Calculated properties

rutile (TiO2), Cl substituting for O (Cl_{O}), Δμ_i = 0 for all elements, relative to the elemental phases | r²SCAN with HSE06 band edges (remark: not converged with the cell's size; not checked against measurements) | ΔH_f (E_F = E_VBM + E_g/2): 2.50 eV | favored charge state for the Fermi level at the gap center: 1 e
zinc-blende GaSb (F-43m), interstitial Ru, with the pure elements as reservoirs | rev-vdW-DF2 with HSE06 band edges (remark: an unsure finite-size correction; a lower state may be missing; the guest may have taken a host atom's site; not checked against measurements) | ΔH_f (E_F = E_VBM + E_g/2): 2.48 eV | favored charge state for the Fermi level at the gap center: 1 e
HfZrO4 (P-1), N on O's site, an ordered alloy, on the 2i site with 1 Hf + 2 Zr + 1 O neighbours at a mean 2.20 Å, with the pure elements as reservoirs | HSE06 (remark: not checked against measurements) | ΔH_f (E_F = E_VBM + E_g/2): 4.94 eV | favored charge state for the Fermi level at the gap center: -1 e | E_form at the VBM (q = +4): -1.05 eV | E_form at the VBM (q = +2): 1.82 eV | E_form at the VBM (q = +1): 3.65 eV | E_form at the VBM (q = 0): 5.59 eV
cubic perovskite TiSrO3, In substituting for Sr (In_{Sr}), Δμ_i = 0 for all elements, relative to the elemental phases | rev-vdW-DF2 with HSE06 band edges (remark: not checked against measurements) | ΔH_f (E_F = E_VBM + E_g/2): 4.48 eV | favored charge state for the Fermi level at the gap center: 1 e
ordered Ga0.125Al0.875N (Cm, monoclinic), Si substituting for N (Si_{N}), ordered alloy, Wyckoff position 2a, neighbors: 3 Al + 1 Ga, mean distance 1.91 Å, elemental reservoirs | r²SCAN with HSE06 band edges + a polaron self-interaction correction (remark: not checked against measurements) | ΔH_f (E_F = E_VBM + E_g/2): 8.79 eV | favored charge state for the Fermi level at the gap center: 0.00 e
2H-MoTe2 (P6_3/mmc, hexagonal), C substituting for Te (C_{Te}), Δμ_i = 0 for all elements, relative to the elemental phases | rev-vdW-DF2 with HSE06 band edges (remark: not checked against measurements) | ΔH_f (E_F = E_VBM + E_g/2): 2.55 eV | favored charge state for the Fermi level at the gap center: 0.00 e
ordered PbZr0.5Ti0.5O3 (R3m, rhombohedral), As substituting for Ti (As_{Ti}), Δμ_i = 0 for all elements, relative to the elemental phases | r²SCAN with HSE06 band edges (remark: not checked against measurements) | ΔH_f (E_F = E_VBM + E_g/2): 6.53 eV | favored charge state for the Fermi level at the gap center: 1 e
InP, Zn interstitial (Zn_{i}), Δμ_i = 0 for all elements, relative to the elemental phases | HSE06 (remark: a lower state may be missing; not checked against measurements) | ΔH_f (E_F = E_VBM + E_g/2): 1.25 eV | favored charge state for the Fermi level at the gap center: 2 e | E_form at the VBM (q = +2): -0.17 eV | E_form at the VBM (q = +1): 1.09 eV
MgO (Fm-3m), K on Mg's site, with the pure elements as reservoirs | r²SCAN with HSE06 band edges (remark: not checked against measurements) | ΔH_f (E_F = E_VBM + E_g/2): 5.70 eV | favored charge state for the Fermi level at the gap center: -1 e
B-Ta2O5, Er substituting for Ta (Er_{Ta}), Δμ_i = 0 for all elements, relative to the elemental phases | rev-vdW-DF2 with HSE06 band edges (remark: the guest's 4f shell is frozen; not checked against measurements) | ΔH_f (E_F = E_VBM + E_g/2): 1.24 eV | favored charge state for the Fermi level at the gap center: -2 e
3C-SiC (F-43m, cubic), Pt interstitial (Pt_{i}), Δμ_i = 0 for all elements, relative to the elemental phases | rev-vdW-DF2 with HSE06 band edges (remark: a lower state may be missing; not checked against measurements) | ΔH_f (E_F = E_VBM + E_g/2): 8.49 eV | favored charge state for the Fermi level at the gap center: 1 e
CuAu-I Ga0.5Al0.5As, Bi substituting for As (Bi_{As}), ordered compound, μ_i set to the pure elements | r²SCAN with HSE06 band edges (remark: not checked against measurements) | ΔH_f (E_F = E_VBM + E_g/2): 1.52 eV | favored charge state for the Fermi level at the gap center: 0.00 e